Calculated properties

Q: What does PBEsol on HSE06 geometries give for a nickel-on-zirconium substitution in baddeleyite (ZrO2) (charge 0, spin 1, about C1 symmetry, nucleus: Ni with 6 O at 1.86 to 2.18 Å, part of the defect and with the most spin) (remark: transition-metal guests' couplings missed their lab check; a lower, rearranged state exists; not a gapped ground state in this method; the orbital term is left out, and may be large)?
A: The ⁶¹Ni anisotropic hyperfine coupling (A∥ − A_iso)/2 is -34.9 MHz.

Q: What does RPBE//r2SCAN+rVV10 give for the reaction Ni(CH3COO)* → Ni(CH3COO)(g) at the added Ni atom (originally bonded to 3 Ni) on Ni(111) with an adatom (1.30 nm² cell) (remark: not checked against measurements)?
A: The etch product desorption energy is 2.47 eV.

Task: estimate the HSE06 result for a vanadium-on-tin substitution in rutile SnO2 (charge 0, spin 1/2, about D2h symmetry, nucleus: Sn with 6 O at 2.05 to 2.08 Å, 3.17 Å from the atom with the most spin, mean of 2 alike) (remark: the isotropic part lacks core polarization).
Answer: Fermi contact term of the ¹¹⁹Sn hyperfine interaction -438 MHz and anisotropic part (A∥ − a)/2 of the ¹¹⁹Sn hyperfine interaction -7.56 MHz

Task: estimate the HSE06 result for an antimony-on-hafnium substitution in HfZrO4 (Pc) (polar orthorhombic phase, Hf and Zr in alternate (001) planes, charge 0, spin 1/2, about C1 symmetry, nucleus: O with 2 Zr at 2.11 to 2.23 Å, 1 Hf at 2.19 Å and 1 Sb at 2.33 Å, 2.33 Å from the atom with the most spin) (remark: this charge is never the stable one).
Answer: oxygen-17 hyperfine interaction tensor eigenvalue closest to zero -37.9 MHz, oxygen-17 hyperfine interaction tensor eigenvalue with the middle absolute value -37.9 MHz, ¹⁷O principal hyperfine coupling constant (largest in magnitude) -81.7 MHz and core contribution to the ¹⁷O Fermi contact term 11.6 MHz

Task: estimate the PBEsol at r2SCAN's lattice result for a phosphorus-on-silicon substitution complexed with a vacancy on the silicon sublattice in 3C-SiC (3C polytype, charge -1, Cs symmetry).
Answer: smallest bond length r(P–C) at the defect centre 1.710 Å

Task: estimate the r2SCAN result for N at the Σ3 (110) twist grain boundary in bcc W (interstitial, 2.35 solute atoms per nm²).
Answer: shortest N–W interatomic distance 2.02 Å, Bader charge of the N solute -1.66 e and increase in normal expansion over the pure, solute-free grain boundary 0.09 Å

Q: What does LDA on PBEsol geometries give for randomly distributed B interstitials in Co (P6_3/mmc) (12.0 per 100 lattice sites, begun with parallel moments) (remark: from only two cells; many defects may have changed form on relaxing; a cell changed shape, which a film might not allow)?
A: The Fermi-level DOS per atom is 0.98 states/(eV atom).

Q: What does ωB97M-V//ωB97X-D3(BJ) give for the reactant complex of the gas-phase abstraction Co(acac)2 + O → Co(CH3C(O)CHC(CH2)O)(acac) + OH (sextet; acac: acetylacetonate) (remark: not checked against measurements)?
A: The ΔH(298 K) relative to separated reactants is -85.4 kJ mol⁻¹.

Q: What does r2SCAN give for a near-interface V_O plus H for Al2O3 on In-terminated InP(001) (0.1 Å into the amorphous Al2O3 from interface 1, the upper cation-terminated (001) face of InP against Al2O3) (remark: one site in one model; one charge is only metastable; includes a wider rearrangement of the stack; the same calculation in HSE06 missed its lab check)?
A: The thermodynamic charge-state transition energy (+1/0) from the valence band top of InP is 1.10 eV and the thermodynamic charge-state transition energy (0/-1) from the valence band top of InP is 1.33 eV.

Task: estimate the DD-r2SCAN result for a molybdenum-on-gallium substitution in GaAs (net spin 1 μB at charge 0 and 0 μB at charge -1) (remark: the spin is unsure; such values missed their lab check).
Answer: emission linewidth at 0 K for hole capture by the -1 charge state 0.09 eV

Q: What does r2SCAN+rVV10 give for the band of the O-H stretch of hydrogen-bonded OH bonded to Al and Si (one mode per cell) at the reacting site after the step Al-O-H* + Hf(NMe2)4 → Al-O-Hf(NMe2)3* + HNMe2 (earlier: AlMe3 monomer binds at O-H and loses Me as CH4, then H2O replaces the grafted group's Me with OH, releasing CH4 (twice)) on α-cristobalite SiO2(101) slab bearing 4.9 single silanols (≡Si-OH) per square nanometer of surface (1.6 nm² cell) (remark: the product may have lower forms)?
A: The ⟨d⟩ of the stretching bonds is 0.988 Å, the Cartesian IFC between the bonded atoms in the bond direction is 39.1 eV/Å² and the H···O hydrogen bond distance is 2.07 Å.

Task: estimate the PBEsol (partly with r2SCAN force constants) + T-matrix and Boltzmann transport result for a gold-on-indium substitution in InAs (neutral, 2 unpaired electrons, 1e20 defects/cm³) (remark: the same calculation in r2SCAN missed its lab check; leaves out scattering by the defect's spin or reorientation; from a small supercell, whose images affect the defect strongly; the host's gap nearly or wholly closes in this functional).
Answer: lattice thermal conductivity κL at room temperature for a boundary mean free path of 20 nm 2.27 W m-1 K-1, lattice thermal conductivity κL at room temperature for a boundary mean free path of 100 nm 3.90 W m-1 K-1 and lattice thermal conductivity κL at room temperature for a boundary mean free path of 1000 nm 6.24 W m-1 K-1

Q: What does LAK on r2SCAN geometries give for an O atom (bonded to 1 In, 1 Ga and 1 Zn at 1.83 to 2.17 Å) in amorphous In-Ga-Zn oxide (In:Ga:Zn = 2:1:3) (defect-free, quenched sample 7) (remark: such values missed their lab check; a learned potential made the glass)?
A: The ¹⁷O C_Q is 3.09 MHz.

Task: estimate the RPBE-D3//r2SCAN+rVV10 result for SiH2Cl2 adsorbate on a bare m-WO3(001) slab (coverage 0.92 per nm², intact) (remark: not checked against measurements; at best metastable, as a reacted form is lower in r2SCAN+rVV10).
Answer: E_ads (negative for stable adsorption) -0.49 eV

Q: What does RPBE give for P diffusion along the Σ3 (112)[1-10] symmetric tilt grain boundary in fcc Ir (remark: the same calculation in r2SCAN missed its lab check)?
A: The substitutional phosphorus energy relative to the most stable phosphorus state there is 0.24 eV, the energy of the P_Ir–v_Ir pair above the most favourable P configuration there is 0.98 eV and the interstitial or interstitialcy P defect energy, with the most stable P state there as zero is 0.00 eV.

Q: What does r2SCAN+rVV10 give for h-BN-like AlN with 25% Dy substitution on the cation sublattice, layers constrained to be planar (stress-free, one quasi-random Al36Dy12N48 cell)?
A: The mean Al charge state from Bader partitioning, positive for electron loss is 2.50 e, the mean Dy charge state from Bader partitioning, positive for electron loss is 1.87 e and the mean N charge state from Bader partitioning, positive for electron loss is -2.34 e.

Task: estimate the harmonic transition-state theory on RPBE//rev-vdW-DF2 result for the reaction AlH3(N(CH3)3)* → AlH2(N(CH3)3)* + H* on Al/Sc-terminated Al3Sc(111) precovered with 2.5 Me-amd per nm² (2.03 nm² cell, Me-amd: N,N'-dimethylacetamidinate) (remark: the layer rearranges into a higher form than its reference, and a lower one may exist; may be too fast, as any rise to the separated fragments isn't counted).
Answer: log10(reaction probability per collision from the gas) at 300 °C, site blocking by the layer ignored -7.4

Q: What does harmonic transition-state theory on rev-vdW-DF2 give for Ru–ring bond cleavage in adsorbed Ru(cyclo[CH2CHCHCHCHCH]) on Ru(10-15), giving Ru* and cyclo[CH2CHCHCHCHCH]* (remark: this method missed its lab check on barriers; an adsorbate's ring lies on the surface, and has nearly left its metal; DFT didn't follow the whole path)?
A: The log10 of the rate constant of the forward reaction in s⁻¹ at 200 °C is 1.4, the log10 of the rate constant of the forward reaction in s⁻¹ at 300 °C is 3.4 and the log10 of the rate constant of the forward reaction in s⁻¹ at 400 °C is 4.7.

Q: What does TASK give for O vacancy in the vicinity of the a-SiO2/a-Al2O3 interface (1.2 Å into the amorphous Al2O3 from interface 1) (remark: one site in one model; includes a wider rearrangement of the stack; an unsure charge correction; a lower structure may be missing; the same calculation in HSE06 missed its lab check)?
A: The thermodynamic transition level ε(+2/0) relative to the valence band maximum of amorphous Al2O3 is 3.79 eV.

Q: What does PBE0-D3(BJ)/SMD//B3LYP-D4 give for the aqueous cleavage of the Sc-O bond of Sc(OH)2(H2O)-OSi(OH)3 (a cluster model of a silicate of Sc) by water (3 further explicit waters, in pure water, hydrolysis) (remark: this method missed its lab check; the metal has fewer neighbors than in many solids, so may react far more easily than its film; the metal may hold too few waters; ωB97M-V's barriers on metals are below measured ones; forms with a further bridge, which can be much lower, were left out)?
A: The Δ‡G at 25 °C (greatest increase from the reactants or any preceding local minimum) is 45.9 kJ mol⁻¹ and the log10 k (Eyring, per bond, k in s⁻¹, 25 °C, pure water) is 4.8.

Q: What does LAK on r2SCAN geometries give for a Ga atom (bonded to 4 O at 1.81 to 1.88 Å) (the lower in coupling of 2 such) in amorphous Ga-Zn-O with Ga:Zn = 1:1 (defect-free, quenched sample 7) (remark: such values missed their lab check; a learned potential made the glass; the sign means little, as η is near 1)?
A: The C_Q (e²qQ/h) of ⁷¹Ga is -9.7 MHz.

Task: estimate the PBEsol ΔSCF on r2SCAN+rVV10 geometries result for an F atom (bonded to 2 Hf of the surface) of reacted MoF6 (split into F5Mo (on O) and F (on Hf)) on aminated monoclinic HfO2(001), with 3.8 bridging NH2 and 3.8 bridging OH per nm² (coverage 0.95 per nm²) (remark: not checked against measurements; the surface is metastable, as it has a lower form; other products may be lower).
Answer: F 1s binding energy shift relative to F bonded to Mo in gas-phase MoF6 -3.68 eV

Task: estimate the transition-state theory on rev-vdW-DF2//r2SCAN+rVV10 result for the reaction N-SiHCl2* + NH2 → N-SiHCl(NH2)* + Cl (ligand's substitution by a radical; following N-H* + SiHCl3 → N-SiHCl2* + HCl; the grafted Si is bonded to one NH of the surface) on β-Si3N4 (0001) surface with NH2 and NH densities of 6.0 and 6.0 nm⁻², respectively (1.50 nm² cell) (remark: not checked against measurements; a barrierless path may exist; a higher saddle may lie on the way; a lower path may exist; the products lie above the transition state).
Answer: log₁₀ of the rate of crossing the barrier from the gas, per free site, in s⁻¹, at p = 1 Torr and T = 300 °C 1.5 and log₁₀ of the rate of crossing the barrier from the gas, per free site, in s⁻¹, at p = 1 Torr and T = 400 °C 1.6

Task: estimate the r2SCAN+rVV10 result for the band of the rock of AsH2 bonded to Ge (one mode per cell) at the reacting site after the step AsH3(g) → AsH2* + H* (at the two atoms of one dimer (bare Ge and bare Ge)) on clean Si(001)-2×1, with its top two layers of Ge (2.4 nm² cell) (remark: the product may have lower forms).
Answer: harmonic vibrational frequency 620 cm-1 and harmonic freq. (deuterated, H → D) 443 cm-1